Compound	Space group	Theory	Remark	Mixing energy relative to Ti4CuTe8 and Cr4CuTe8 in the F-43m structure [meV per atom]
Ti2Cr2CuTe8	Imm2, No. 44	AM05	doubtful: it includes the strain energy of another functional's geometry	3.820